Calculated properties

## Pt in place of one Ru atom 4.3 Å below the Al-terminated RuAl(100) surface
r2SCAN+rVV10 on rescaled rev-vdW-DF2 geometries results
remark: the same calculation in rev-vdW-DF2 missed its lab check on pure metals
substitution energy of Pt for Ru relative to bulk Pt and bulk Ru: -1.51 eV

## Ru in P6_3/mmc, hexagonal, (0001) cleavage through a layer of substitutional Ca on Ru sites, 3.95 Ca atoms/nm² (1 per 4 primitive surface cells), charge-neutral supercell, cleaved between atomic layers 2.13 Å apart
RPBE on rescaled r2SCAN geometries results
remark: the same calculation in r2SCAN missed its lab check
E_seg per Ca atom (bulk → relaxed cleavage surface, negative values weaken cohesion): -3.43 eV
relative change in relaxed work of separation with respect to the pure crystal: -43.5 %

## aqueous cleavage of the Si-O bond of SiF3-OB(OH)3⁻ (a cluster model of borosilicate glass) by acid hydrolysis with H3O⁺, explicit solvation by 3 further H2O, 1 mol dm⁻³ etchant, by an associative mechanism
B3LYP-D4/C-PCM results
remark: this method missed its lab check
G(top) − G(bottom) at 25 °C for the two points that set the ωB97M-V barrier: 28.1 kJ mol⁻¹

## InP in F-43m, cubic, Sb substituting for P at an intrinsic stacking fault (ISF) on (111), charge q = 0, vs. the same site in the bulk crystal
HSE06 on r2SCAN geometries (VASP) results
remark: not checked against measurements
segregation energy E_seg (negative if favourable) in locally hexagonal stacking, 0.4 Å from the fault centre on the anion-face side: -0.002 eV
E_site at d = 3.0 Å from the fault center (cation-face side, hexagonal layer): -0.002 eV

## Cl-passivated Si(100)-2×1 (one Cl on every dimer atom) after Cl-to-F exchange at an areal density of 5.1 nm⁻², recoil ejection of SiF from the surface, SiF with 3 Si-Si bonds to the surface given a translational kick straight out along the normal, its Si starting 1.93 Å under the highest atom, in a 1.18 nm² cell at 0 K
PBEsol on r2SCAN geometries results
remark: the same calculation in r2SCAN missed its lab check on differences between elements' cohesive energies
energy cost of removing a neutral SiF group with both fragment and surface held rigid: 6.16 eV

## Al(CH3CH(CH2)CH3)3 adsorbed on Al/Ni-terminated NiAl(110) precovered with 3.0 (Cp) per nm², slab area 1.64 × 10⁻¹⁴ cm² per cell
r2SCAN+rVV10//rev-vdW-DF2 results
remark: the same calculation in rev-vdW-DF2 missed its lab check on clean surfaces; it may split as it lands; an adsorbed state may be short-lived; it binds differently on the clean surface
change in adsorbate binding energy from the clean surface (positive = weakened, negative = strengthened): 0.23 eV

## W in Im-3m, He trapped at a vacancy, vacancies in equilibrium, under 1 bar of He, if no compound forms
r2SCAN+rVV10 on rescaled r2SCAN geometries results
remark: not checked against measurements
log₁₀ ceq (dissolved He atoms per host atom, T = 100 °C): -78.6
log₁₀ ceq (dissolved He atoms per host atom, T = 400 °C): -46.3
log₁₀ ceq (dissolved He atoms per host atom, T = 800 °C): -31.4

## polar orthorhombic (Pca21) Hf0.5Zr0.5O2 with Cd on 6.25% of the cation sites and compensating vacancies on 3.12% of the O sites, stress-free, one quasi-random Hf15Zr15Cd2O62 cell, uniform polarization reversal with oxygen crossing the cation planes, through Pbcm
DFT-LDA results
remark: not checked against measurements
energy barrier for polarization reversal: 141.3 meV per formula unit
ΔE between final and initial polarization states, E_final − E_initial, with dopants kept on their original sites: 1.3 meV per formula unit
Ps = ΔP/2 along the c axis: 63.0 μC/cm2

## hexagonal AlN (layered, sheets fixed flat) with an average Sc cation-site occupancy of 50% and the dopants limited to every second layer perpendicular to c, fully relaxed Al24Sc24N48 supercell
r2SCAN+rVV10 results
remark: not checked against measurements
ΔE vs. wurtzite (B4): 69.0 meV per formula unit

## polar Pca2₁ phase of ZrO2 with 6.25 cat.% Ti, uniform cation-plane-crossing switching path through Pbcm (oxygen crosses), (001) film, ε_biax = +2%, one quasirandom Zr30Ti2O64 cell
HSE06 on r2SCAN+rVV10 geometries results
calculated band gap (at the transition state): 4.45 eV

## an isolated pair of neutral Ne and Pb atoms, lowest electronic state found, head-on collision, by centre-of-mass energy
scalar-relativistic ωB97M-V results
remark: not checked against measurements
distance of closest approach r0 at E = 300 eV: 0.770 Å
distance of closest approach r0 at E = 1000 eV: 0.540 Å
distance of closest approach r0 at E = 3000 eV: 0.3688 Å

## gas-phase reaction ZnH(iPr) → ZnH + iPr
a collision-limit estimate on ωB97M(2)//PBE0-D3(BJ) results
remark: not checked against measurements
log10 of the upper limit to the high-pressure-limit rate constant (s⁻¹) at 200 °C: -11.3
log10 of the upper limit to the high-pressure-limit rate constant (s⁻¹) at 300 °C: -6.2
log10 of the upper limit to the high-pressure-limit rate constant (s⁻¹) at 400 °C: -2.6

## ScAl7N8 in Cm, interstitial Mo, an ordered alloy
r2SCAN with HSE06 band edges results
remark: a lower state may be missing; an unsure finite-size correction; such peaks were too low in GaN
PL peak position for radiative hole capture by the +1 charge state: 2.16 eV

## an O vacancy in amorphous In-Ga oxide (In:Ga = 1:1), 180-atom sample no. 7
HISS results
remark: a learned potential made the glass; not checked against measurements; corrected for the glass's own relaxation
Em (long-range, from the deepest site), q = +2: 1.61 eV

## CoSi in P2_13, cubic, isolated 0.66 nm thick (100) slab, 12 at. layers, each face Co/Si-term. and cut 0.87 Å above next Co/Si layer, ordered N(ads) on top face, 5.2 at./nm², T = 300 K, I ∥ lower-conductance in-plane <100>
r²SCAN results
remark: not checked against measurements; magnetic here, unlike the bulk, perhaps spuriously; functionals differ widely on its moments
width-normalized ballistic conductance: 2.12 G₀/nm
Sharvin conductance per unit cross section GSh/A: 0.250 ×10¹⁵ S/m²
ballistic conductance per unit area relative to bulk: 3.81
conductivity ratio σ/σ_bulk assuming equal, constant relaxation times: 4.94
relative contribution of the majority spin channel to the total ballistic conductance: 78 %
ballistic conductance normalized to the clean-film value in the same crystallographic direction: 0.662

## fluorinated m-HfO2(-111) with 18.3 F/nm², reaction Hf(acac)2* + F* + Sn(acac)2(g) → Hf(acac)3* + SnF(acac)(g) at a top Hf atom (originally bonded to already come out onto the surface, 6.3 Å from its site, and has 6 F), rebuilt surface structure, A_cell = 1.31 nm²
HSE06-D3(BJ)//r2SCAN+rVV10 results
remark: not checked against measurements; crowded by its periodic images; the surface has many rebuilt forms, and lower ones may exist; the surface is metastable, as it has a lower form
reaction energy of ligand uptake: -0.38 eV

## CHCHCCH adsorbed on the (110) facet of tetragonal-phase MoSi2 terminated by molybdenum and silicon
RPBE//rev-vdW-DF2 results
remark: the same calculation in rev-vdW-DF2 missed its lab check
formation energy ΔEf with respect to gaseous CH4 and H2: 5.34 eV

## cubic BAs, point defect Zr_{B}, 1E20 defects/cm3 of charge +1, Zr relaxes away from the ideal site, phonon scattering by carriers not included
PBEsol (partly with r2SCAN force constants) + T-matrix and Boltzmann transport results
remark: the same calculation in r2SCAN missed its lab check on dopants that give free carriers; from a small supercell, whose images affect the defect strongly
average phonon-defect relaxation rate 1/τ at 1.5 THz, mass mismatch only: 0.35 ns⁻¹
average phonon-defect relaxation rate 1/τ at 2 THz, mass mismatch only: 1.4 ns⁻¹
average phonon-defect relaxation rate 1/τ at 3 THz, mass mismatch only: 16 ns⁻¹
average phonon-defect relaxation rate 1/τ at 4 THz, mass mismatch only: 76 ns⁻¹
average phonon-defect relaxation rate 1/τ at 6 THz, mass mismatch only: 25 ns⁻¹
average phonon-defect relaxation rate 1/τ at 8 THz, mass mismatch only: 22 ns⁻¹

## titanium on the Sc sublattice at the Σ5 (310)[001] symmetric tilt grain boundary in L1₂-ordered Al3Sc, segregant areal density 0.95 nm^-2
RPBE results
remark: not checked against measurements
ΔE_seg, most stable site, referenced to the like site in bulk Al3Sc (negative for binding): -0.23 eV

## α-quartz SiO2, Va_{O}–H_{i} complex, charge 0, spin 1/2, about C1 symmetry, nucleus: Si with 3 O at 1.62 to 1.64 Å, with the most spin
PBEsol on HSE06 geometries results
remark: this charge is never the stable one
net unpaired spin inside the atomic Voronoi polyhedron: 0.596 electrons

## gas-phase reaction YCl2 → YCl + Cl
CCSD(T)//PBE0-D3(BJ) results
remark: not checked against measurements
enthalpy of bond dissociation at 298 K: 461.0 kJ mol⁻¹

## Cu2O(100) with 5.6×10¹⁴ cm⁻² bridging OH (copper native oxide model), reaction MoOF4 → MoOF3* + F*, 1.43 nm² of surface per supercell
r2SCAN+rVV10 results
remark: this method missed its lab check on barriers; a lower path may exist; an electron probably moves on adsorption
reaction barrier from the adsorbed state: 0.96 eV

## zincblende ZnS, interstitial H diffusion, path: the lowest for long-range travel, charge -1
GGA-PBEsol results
remark: not checked against measurements
migration barrier: 0.99 eV
migration volume ΔVm = ∂Em/∂P: -0.2 Å³
minimum ∂Em/∂ε_biax over orientations, (001) plane, tensile strain positive: -76 meV/%
rate of change of the diffusion barrier with equibiaxial tensile strain in the (001) plane, highest value over orientations: 39 meV/%
(∂Em/∂ε)_min over orientations, uniaxial stress along [110], tension positive: -104 meV/%
largest (most positive) strain coefficient of the migration energy among orientations, under uniaxial tension along [110]: 27 meV/%

## OH_ads → H_ads + O_ads on the (211) surface of rhodium
r2SCAN+rVV10//rev-vdW-DF2 results
remark: the same calculation in rev-vdW-DF2 missed its lab check; the slab's lower magnetic state isn't used
activation barrier relative to the adsorbed reactant: 0.99 eV